First-principles data

1. Y₂CoMnO₆ (R-3, #148): vdW-DF-cx (remark: doubtful: it includes the strain energy of another functional's geometry) enthalpy of formation -2.66 eV atom⁻¹
2. Ag₂GeSSe₂ (Cmc2₁, #36), -2.4% biaxial strain parallel to (001): PET-OMAD-S (machine-learned potential) mean atomic volume 22.9 Å³/atom
3. CdAuSb (P6₃mc, #186), fixed MgAuSb cell: PBEsol average distance from each atom to its closest neighbor 2.791 Å, mean distance d_avg of the 3 nearest atoms from the Cd site 2.818 Å
4. Sn3Te4 (R-3m), +0.75% biaxial strain in the (0001) plane: HSE06 calculated energy gap 0.00 eV
5. TaMn2Ga (P4/mmm), +3.6% biaxial strain in the (001) plane: PET-OMat-S (machine-learned potential) E_strain 24.03 meV/atom, average in-plane normal stress (+ tensile, − compressive) 7.287 GPa
6. V₃Ta₅ (P4/mmm, #123), +2% biaxial strain parallel to (001): HSE06 density of states within about 0.2 eV of the Fermi energy 1.218 states/eV per atom
7. BaGe₇P₁₀ (P1, #1): PET-MAD-S 1.6+D3(BJ) (machine-learned potential) GH 32.03 GPa, modulus of elasticity (Hill average) 78.61 GPa, Poisson's ratio from the Hill-averaged bulk and shear moduli 0.227, longitudinal wave speed cL in a polycrystal 4.719 km s⁻¹, aggregate shear-wave velocity VS 2.804 km s⁻¹, Debye temperature from elastic constants 331.7 K
8. Y₄Ag₃Zn (P4/mmm, #123), +2% biaxial strain parallel to (001): PBEsol mean atomic volume 23.0 Å³/atom